DFT results

Calculations on the Ni(111)/wurtzite-type BeO(11−20) interface with r2SCAN+rVV10 with HSE06 band edges yield a Φ_Bn of 5.15 eV. Calculations on cubic TiIr3(100) on cubic CdF2(111), coincidence cell 3 with r2SCAN+rVV10 with HSE06 band edges (remark: this method failed a lab check: a barrier's change between two metals on one substrate) yield a Φ_Bn of 0.349 eV and a Φ_Bp of 4.88 eV. With r2SCAN+rVV10 with HSE06 band edges, we obtain for fcc Ag(100) on tetragonal MnO2(100) (remark: this method failed a lab check: a barrier's change between two metals on one substrate) a Φ_Bn of 0.464 eV and a Φ_Bp of 1.31 eV. With r2SCAN+rVV10 with HSE06 band edges, we obtain for the V(110)/Al2O3(11−20) (corundum type) interface a Φ_Bn of 2.71 eV. With r2SCAN+rVV10 with HSE06 band edges, we obtain for P-3m1 Sb2Te(0001) on Pmna PdP2O6(210) (remark: this method failed a lab check: a barrier's change between two metals on one substrate) a Φ_Bn of 2.26 eV and a Φ_Bp of 1.70 eV. Calculations on orthorhombic Mo2C(010) on cubic BeSe(110) with r2SCAN+rVV10 with HSE06 band edges (remark: this method failed a lab check: a barrier's change between two metals on one substrate) yield a Φ_Bn of 1.55 eV and a Φ_Bp of 1.79 eV. With r2SCAN+rVV10 with HSE06 band edges, we obtain for Rh(001) on HfGeO4(001) (scheelite structure) a Φ_Bn of 2.29 eV. With r2SCAN with hybrid band edges, we obtain for amorphous Si0.6Sr0.4O1.6 on GaN (remark: a learned potential made the glass; this method failed a lab check: barrier for electrons) an electron barrier height of 2.65 eV. With r2SCAN+rVV10 with HSE06 band edges, we obtain for P-6m2 WC(10-10) on F-43m ZnS(110) (remark: this method failed a lab check: a barrier's change between two metals on one substrate) a Φ_Bn of 1.03 eV and a Φ_Bp of 2.37 eV. With r2SCAN+rVV10 with HSE06 band edges, we obtain for tetragonal Ti5Si4(001) on cubic BaZrO3(100) (remark: this method failed a lab check: a barrier's change between two metals on one substrate) a Φ_Bn of 0.954 eV and a Φ_Bp of 3.73 eV. Calculations on 1L-HfS2 in contact with Pt(100) with r2SCAN+rVV10 with HSE06 band edges (remark: the sheet didn't stay whole; this method failed a lab check: a barrier's change between two contacts, against spectra) yield a Φ_Bn of 0.726 eV and a Φ_Bp of 1.33 eV. With r2SCAN with HSE06 band edges, we obtain for NbC on InAs(110) (remark: this method failed a lab check: a barrier's change between two contacts on one III–V crystal; this method failed a lab check: a barrier's change between two nitrides or other such compounds on Si or Ge) a Φ_Bn of -0.451 eV and a Φ_Bp of 0.700 eV.